| crystal | symmetry | method | remark | κ_ph anisotropy ratio (max/min, 600 K, r2SCAN-BTE) | r2SCAN BTE phonon thermal conductivity κ_ph in the direction of poorest heat conduction at 600 K [W/m·K] | average lattice thermal conductivity at 600 K (r2SCAN) [W/m·K] |
|---|---|---|---|---|---|---|
| La₂SiP | #63 | Boltzmann equation in r²SCAN | without scattering by electrons; metallic, and in good metals electrons carry most of the heat; the lattice part leaves out scattering by electrons, so may be too high | 2.92 | 1.93 | 4.26 |